DFT results

Compound & System & Functional & Remark & Infrared intensity lost (per cell, as that of one line of the same height) [km/mol] \\
\hline
α-cristobalite SiO2(101) with 4.9 single silanols per nm² & loss peak (mostly the O-H stretch of hydrogen-bonded OH bonded to Si) in the infrared difference spectrum (after less before, reacting groups only, field normal to the surface, 20 cm-1 line width) of the step Y-O-H* + HfCl4 → Y-O-HfCl3* + HCl (earlier: YCp3 binds at O-H and loses Cp as CpH, then H2O replaces the grafted group's Cp with OH, releasing CpH (twice)), 1.6 nm² cell & r2SCAN+rVV10 & not checked against measurements; one OH had gained or lost an atom beforehand, which the equation doesn't show; noisy force constants; the product may have lower forms & 130 \\
hydroxylated m-HfO2(001) (7.6 μ-OH per nm²) & loss peak (mostly the O-H stretch of weakly hydrogen-bonded OH bonded to two Hf) in the infrared difference spectrum (after less before, reacting groups only, field normal to the surface, 20 cm-1 line width) of the step O-H* + O-MoO2Cl* → (O)2MoO2* + HCl (earlier: MoO2Cl2 binds at O-H and loses Cl as HCl), 1.1 nm² supercell & r2SCAN+rVV10 & not checked against measurements; the product may have lower forms & 36 \\